With MACE-MPA-0 (machine-learned potential), we obtain for FeNiP (P-62m) an atomic volume of 10.9 Å3/atom.

With SevenNet-0 (machine-learned potential), we obtain for Ni2Ru4Lu5Y (I4/mmm) (under 4.5 GPa) an atomic volume of 17.9 Å3/atom.